Calculations on MnZrO3 in R3c with GGA-PBE (remark: not the ground state) yield a formation enthalpy of -2.57 eV per atom.